Computed values

optB86b-vdW on r²SCAN geometries run on WC (tungsten carbide) (P-6m2), cadmium impurity atoms dissolved, rich limits from the elemental reference phases or the onset of spontaneous vacancy formation, neglecting secondary compound phases (remark: the same calculation in r2SCAN missed its lab check; this route is in doubt) finished: activation energy for C-vacancy-mediated diffusion at equilibrium under W-rich conditions, referenced to the most stable site = 8.95 eV, equilibrium Ea for C-vacancy-assisted diffusion from the ground-state site, C-rich = 10.42 eV